Simulation summary

compound & space group & system & theory & remark & result \\
\hline
gaseous P(OMe) & - & name: methoxophosphorus & binary-encounter-Bethe (BEB) theory on Hartree-Fock orbitals with an ωB97M-V threshold & not checked against measurements & total electron-impact ionization cross section at 10 eV 0.272 Å²; total electron-impact ionization cross section at 12 eV 0.693 Å²; total electron-impact ionization cross section at 15 eV 1.44 Å²; total electron-impact ionization cross section at 20 eV 2.94 Å²; total electron-impact ionization cross section at 30 eV 5.28 Å²; total electron-impact ionization cross section at 50 eV 7.19 Å² \\
amorphous In-Ga-Zn oxide (In:Ga:Zn = 2:3:1) & - & Zn atom (neighbours O at 1.99, 2.01, 2.03 and 2.10 Å; H at 1.86 Å; nearest metal Ga at 2.81 Å; 1.86 Å from the defect) at interstitial H (charge 0; as H on metal; nearest metals Zn at 1.9 Å, Zn at 1.9 Å, In at 2.8 Å, In at 3.0 Å and Ga at 3.2 Å) & LAK on r²SCAN geometries & a learned potential made the glass; this form is never the stable one in HSE06 & net s spin on the atom (in its PAW sphere) -0.006 electrons; net p spin on the atom (in its PAW sphere) 0.008 electrons; net d spin on the atom (in its PAW sphere) 0.059 electrons \\
tetragonal (P42/nmc) Hf0.5Zr0.5O2 with Ga on 12.5% of the cation sites and Ta on 12.5% of the cation sites & - & stress-free, one quasi-random Hf12Zr12Ga4Ta4O64 cell & r²SCAN+rVV10 & the tetragonal cell is distorted, and is tetragonal only on average & density 8.283 g/cm³ \\
amorphous Al2O3 with 7.2 OH per nm² & - & etch step HF(g) → F (on 1 Al) + H (on 1 O) (HF splitting its H-F bond, starting over Al and O), 1.11 nm² cell & r²SCAN+rVV10 & not checked against measurements; no saddle was found; one patch of a glass that a learned potential made; the barrier from the intact adsorbed state is unknown; the surface is metastable, as it has a lower form & activation barrier (from the start of the path) 0.00 eV \\
clean Ru(0001) surface & - & reaction Ru(tmm)(CO)3 → C7H5O3Ru* + H* (by C-H scission; Ru(tmm)(CO)3 = tricarbonyl(trimethylenemethane)ruthenium) at a full inhibitor layer of 1-hexyne (bound by BuCCH → C6H9* + ½ H2; 6.3 per nm²), less one molecule per cell,, A = 1.57 nm² per cell & r²SCAN+rVV10 & - & Bader charge of the reacting C atom at the transition state -0.33 e; Bader charge of the reacting H atom at the transition state -0.02 e \\
diffusion of the interstitial H in bulk diamond-cubic Si & - & Q = -1 & HSE06 & not checked against measurements; no finite-size charge correction & migration barrier 0.46 eV \\
V_O–2H complex in amorphous InGaZnO4 (quench rate 3 K/ps) & - & averaged over sites, EF = CBM, ½O2 and ½H2 references & HISS & a learned potential made the glass; not checked against measurements & formation energy (charge +2) 3.87 eV; formation energy (charge 0) 4.09 eV \\
bare (010) surface of β-Ga2O3 & - & reaction Ga(Me2amd)* + H(Me2amd)(g) → Ga(Me2amd)2* + H* (on O) (Me2amd = N,N'-dimethylacetamidinate) at a top Ga atom (originally bonded to 3 O), surface area of 1.37 nm² per cell & r²SCAN+rVV10 & not checked against measurements; a state may be metastable; the surface is metastable, as it has a lower form & reaction energy of the ligand's uptake -2.43 eV \\
a-InGaZnO (In:Ga:Zn = 1:2:1) & - & In atom (bonded to 6 O at 2.04 to 2.38 Å), sample 3, generated by quenching, no defect introduced & HSE06 on r²SCAN geometries & such values missed their lab check, which had only other elements; a learned potential made the glass & quadrupole coupling C_Q of ¹¹⁵In -354 MHz \\
amorphous HfO2 with 6.7 OH groups/nm² & - & Si atom (bonded to N and 3 C) of intact adsorbed SiMe3(NMe2), coverage 0.84 × 10¹⁴ cm⁻² & PBEsol ΔSCF on r²SCAN+rVV10 geometries & its lab check passed, but had no case like this; one small patch, and a learned potential made the glass & core-level Si 2p3/2 binding energy (from the vacuum level of the adsorbate-free surface, calibrated to one measured line) 105.31 eV \\
bare CoSi2(111), ending in a Si-Co-Si trilayer & - & surface Co atom (bonded to 7 Si, and to Mo of the adsorbate; 0.6 Å below the adsorbate-free surface's top heavy atom) beside reacted Mo(CO)6 (split into C5MoO5 (on Co and Si) and CO (on Co)), coverage 0.91 per nm² & r²SCAN+rVV10 & other products may be lower & shortest bond length Co-Si 2.21 Å; longest bond length Co-Si 2.33 Å; bond length Co-Mo (to the adsorbate) 2.98 Å \\
2H-WSe2 (space group P63/mmc) with Ta replacing 4.17% of the W atoms (6.7×10²⁰ cm⁻³) & - & bulk layered compound, periodic impurities in the neutral charge state, lattice vectors from r2SCAN+rVV10 before doping, SOC off & r²SCAN on r²SCAN+rVV10 geometries & not checked against measurements & band velocity relative to the undoped band's (corrected for the array's band folding, at the Fermi surface) 0.95; spectral weight kept by the unfolded band (at the Fermi surface) 84 %; share of the band on Ta (at the Fermi surface) 6.3 %; share of the band on the replaced atom before doping (at the Fermi surface) 3.1 % \\
*MoHOCl3 → *MoOCl3 + *H over Mo(110) & - & - & r²SCAN+rVV10//rev-vdW-DF2 & this method puts whole depositions too far uphill & reaction energy (each species adsorbed separately) -0.61 eV \\
single Au atom on freestanding pristine monolayer 1T-PtSe2 & - & as-landed position, N_sheet = 48 with PBC & HSE06+rVV10 on r²SCAN+rVV10 geometries & the spin state depends on the k-mesh & highest filled level relative to the vacuum (on the atom's side) -5.33 eV; lowest empty level relative to the vacuum (on the atom's side) -4.75 eV \\
an isolated pair of neutral Al and Cl atoms & - & lowest electronic state found, spin-unrestricted & scalar-relativistic r²SCAN & - & expectation value of S² (0.4 Å apart) 2.01; expectation value of S² (0.45 Å apart) 2.00; expectation value of S² (0.5 Å apart) 2.00; expectation value of S² (0.6 Å apart) 2.00; expectation value of S² (0.7 Å apart) 0.00; expectation value of S² (0.8 Å apart) 0.00 \\
SiC & No. 186 & PKA on the Si sublattice, 4H phase, one MD run in a 192-atom cell at 0 K, primary knock-on atom at one of the nonequivalent lattice sites with 4 carbon neighbours, launched with 24.8 eV roughly 3° from [10-10] and 17° from head-on with a bonded atom, its line of flight missing the carbon atom 1.8 Å ahead by 0.5 Å & PBEsol on r²SCAN geometries & not checked against measurements & energy stored in the relaxed damage 5.80 eV \\
BaCd11 & No. 141 & r2SCAN-relaxed structure & LAK & - & product ρλ of resistivity and mean free path (constant mean free path, along a) 29.0 ×10⁻¹⁶ Ω m²; product ρλ of resistivity and mean free path (constant mean free path, along c) 35.1 ×10⁻¹⁶ Ω m²; product ρλ of resistivity and mean free path (constant mean free path, from the conductivity's mean over directions) 30.8 ×10⁻¹⁶ Ω m² \\
the gas-phase abstraction ZrCl4 + H → ZrCl3 + HCl & - & - & ωB97X-D3(BJ) & - & reaction entropy at 298 K and 1 bar 51.3 J/(mol K); zero-point contribution to the reaction enthalpy 13.3 kJ/mol \\
dissociation of [GeCl4(OH)(H2O)]⁻ into [GeCl4(OH)2]²⁻ and H⁺ in water & - & - & PBE0-D3(BJ)/SMD//B3LYP-D4 with no outer waters and a literature proton hydration energy & the same calculation in ωB97M-V/SMD missed its lab check; the method's mean absolute error on like measurements is 4.1 log units & pKa at 25 °C 5.8 \\
Mn(CO)5I as a crystalline solid & - & molecular crystal, space group Cmcm, 2 formula units per primitive cell & r²SCAN-D4//rev-vdW-DF2 & the same calculation in rev-vdW-DF2 missed its lab check on differences between like compounds; melting and decomposition are ignored; this method overstates metal-organics' vapor pressures, on average over tenfold & log10 of the vapor pressure in Pa (-50 °C) -0.8; log10 of the vapor pressure in Pa (0 °C) 2.2; log10 of the vapor pressure in Pa (25 °C) 3.3; log10 of the vapor pressure in Pa (50 °C) 4.2; sublimation temperature at a vapor pressure of 1 Torr 272 K \\
Eu-doped m-Hf0.5Zr0.5O2 (P21/c), 6.25 cat% Eu, with 1.56% compensating O vacancies & - & cell and ions relaxed to zero stress, single Hf15Zr15Eu2O63 SQS cell & HSE06 & - & mean static permittivity (at fixed strain) 18.1; lowest principal static permittivity (at fixed strain) 15.4; middle principal static permittivity (at fixed strain) 18.7; highest principal static permittivity (at fixed strain) 20.2 \\
S/Ir(111) with 7.9 S atoms nm⁻² adsorbed on the originally clean surface & - & surface area of 0.76 nm² per cell & RPBE//r²SCAN+rVV10 & r2SCAN+rVV10 missed its lab check on level shifts & work function 4.44 eV; change in work function from the unmodified surface -0.92 eV \\
β-Si3N4 & - & Si monovacancy (VSi), charge -1, spin 1/2, about C1 symmetry, nucleus: Si with 4 N at 1.69 to 1.75 Å, 1.69 Å from the atom with the most spin & DD-PBE0 on HSE06 geometries & the isotropic part lacks core polarization & isotropic ²⁹Si hyperfine coupling a 27.6 MHz; axial ²⁹Si hyperfine coupling b (A∥ = a + 2b) -1.59 MHz \\
InP & - & substitutional Sb impurity at the In site (SbIn) & HSE06 & - & distance from the Sb atom to its nearest neighbour, P (charge +1) 2.57 Å; displacement of the Sb atom from the lattice site (charge +1) 0.08 Å; distance from the Sb atom to its nearest neighbour, P (charge 0) 2.60 Å; displacement of the Sb atom from the lattice site (charge 0) 0.40 Å \\